Q: What does HSE06 give for In₃GaNAs₃ (R3m) (pressurized to 8 GPa)?
A: The electronic DOS in a window of about ±0.2 eV centered on the Fermi energy is 0.085 states/eV per atom.

Task: estimate the PBEsol result for Pt₇Al₃ (C2/m).
Answer: volume 15 Å³ per atom